Ir (space group #225), Ag impurity on the (111) surface, (332) vicinal, no reconstruction, step B (close-packed, triangular microfacet), 12.5 Å terraces, Ag_ad on the terrace (fcc hollow), 1 Ag/8.1 Å of step by DFT (PBEsol) → perpendicular distance d_⊥ above the bulk-terminated terrace 2.12 Å, minimum Ag-Ir distance 2.70 Å
Ru (space group #194), atomic B_ads on the (0001) face, unreconstructed, with the B step (close-packed, with a triangular microfacet), on the vicinal (01-19) surface with terraces 10.5 Å wide on average, between A and B steps in turn, one B per 8.1 Å of step, with B in the terrace's middle, in an hcp hollow, bonded to 3 Ru of the terrace by DFT (PBEsol) → perpendicular distance d_⊥ above the bulk-terminated terrace 1.14 Å, minimum B-Ru distance 2.01 Å
Cu (space group #225), Pd impurity on the (111) surface, unreconstructed vicinal (332), close-packed B-type steps (triangular microfacet), terrace width 11.7 Å, one Pd per 7.6 Å of step length, Pd adatom at an hcp terrace site by DFT (PBEsol) → perpendicular distance d_⊥ above the bulk-terminated terrace 1.86 Å, minimum Pd-Cu distance 2.43 Å
NiAl (space group #221), atomic H_ads on the (110) face, H adsorbed in the middle of the terrace on unreconstructed vicinal (5 4 -1), binding to 1 terrace Ni, 10.5 Å wide terraces, one H every 9.9 Å along the [1-11] step direction by DFT (PBEsol) → adsorbate height above the unrelaxed terrace (lower of 2 distinct values) 1.15 Å, height relative to the unrelaxed terrace, upper of its 2 distinct values 1.41 Å, shortest H-Ni interatomic distance, lower of 2 distinct values 1.49 Å, minimum H–Ni separation (largest of its 2 different values) 1.56 Å